Calculated properties

According to PBEsol, orthorhombic U4CoPt3Sn2 in Amm2, orthorhombic has a mean bond length at the Pt site for 9-fold coordination of 2.905 Å.